tetragonal O6Pb2TiZr (P4mm); r²SCAN; closest approach in energy of the top valence band to the next lower band around the VBM 0.00 eV; minimum eigenvalue of the hole effective-mass tensor 0.49 mₑ; largest principal effective mass of holes 1.18 mₑ; energy separation between the VBM and the opposite-spin valence band edge 0.00 eV; splitting between the top two valence bands at the VBM 0.00 eV
HgTiO3 (R3c); MPB, on r2SCAN with the gap of HSE06; min. pitch of two adjacent waveguides operating at 633 nm 657 nm
rhombohedral F6O6Sr6Te (R-3); r²SCAN; ΔE_f -3.3 eV atom⁻¹
monoclinic MoSi3Tc4 (C2/m); r²SCAN; mean atomic volume 13 Å³/atom
Hg3V2O6 (C2/m), (010) surface; r²SCAN; surface energy 0.2 J m-2
triclinic GeNi7O12 (P1); r2SCAN+DMFT at 600 K with no U on the anions; DMFT absorption onset (α = 5 μm⁻¹) in the insulating state 0.8 eV; share of incident solar energy absorbed by a 200 nm thin film in DMFT 91 %; DMFT-calculated linear absorption coefficient for 633 nm light 26.1 per μm; 633 nm optical reflectivity within DMFT 31 %
Mg3CdSb8 (C222), temperature: 900, bands: hse06, carriers: electrons, doping: 19; AMSET without the carriers' screening of phonons (r2SCAN's bands fitted to HSE06's, with spin-orbit coupling); relative contribution of polar optical phonons to electron scattering in the pure crystal at 900 K 81 %; polar optical phonon scattering rate of electrons in the pure crystal at 900 K 72.9 per ps; AMSET n-type conductivity at 900 K for n = 10¹⁹ cm⁻³ 89 S/cm; Seebeck coefficient calculated with AMSET at 900 K and an electron concentration of 10¹⁹ cm⁻³ -408 μV K⁻¹
tetragonal Hf8Li3MgN16Zr4 (I4/mmm); r²SCAN; shear modulus μ 187 GPa; Young's modulus (Y) 450 GPa
triclinic O8WZnZr2 (P-1); r²SCAN; K_0 181 GPa
orthorhombic LaO6Rh3 (Cmcm); HSE; calculated minimum vertical gap between the valence and conduction bands 3.39 eV
tetragonal MnReV2 (P4/mmm); r²SCAN; mean atomic volume 14 Å³/atom
rhombohedral Co2GaRh3S8 (R-3m), (01-15) face; r2SCAN+rVV10 (remark: may be polar); surface energy 1.1 J m-2
orthorhombic F2Mo3O7 (Amm2); r2SCAN, from the optical spectrum; Drude plasma frequency 3.61 eV
hexagonal AlO6RhSr2 (P63mc); r²SCAN; maximum on-site magnetic moment 0.87 Bohr magnetons; saturation magnetisation μ_0M_s 0.19 T; magnitude of the spin polarisation of the Fermi-level density of states 100 %; lowest energy among non-FM spin configurations, referenced to FM 22 meV per magnetic atom
CoSc(BO3)2 (R-3), temperature: 300; Boltzmann equation in the hybrid HSE06; average lattice thermal conductivity at 300 K (HSE06) 26.8 W/mK; lattice thermal conductivity along the least conductive direction at 300 K (BTE, HSE06) 20.91 W/mK; ratio of κ_L along the most conductive direction to that along the least conductive at 300 K (Boltzmann transport, HSE06) 1.42; average phonon linewidth-to-frequency ratio at 300 K from the Boltzmann transport equation with HSE06 0.76 %; off-diagonal share of the lattice thermal conductivity at 300 K in an HSE06 BTE calculation 1.06 %
cubic InMn3O6 (Ia-3); r²SCAN; shear modulus μ 72 GPa; Young's modulus (Y) 189 GPa